DFT results

formula & symmetry & theory & PDOS(E_F) of thorium 6d orbitals per eV per atom of Th & PDOS(E_F) of thorium 5f orbitals per eV per atom of Th & PDOS(E_F) of cobalt 3d orbitals per eV per atom of Co & PDOS(E_F) of nickel 3d orbitals per eV per atom of Ni & PDOS(E_F) of silicon 3p orbitals per eV per atom of Si \\
\hline
Th2CoNiSi4 & Amm2 & r²SCAN & 0.26 & 0.18 & 0.46 & 0.21 & 0.13 \\